Calculated properties

## Sb2S3 [C2/m], sheet, 2 layers
r2SCAN meta-GGA results
theoretical bandgap: 1.3 eV
measured: bulk Sb2S3 (Pnma): band gap = 1.68 eV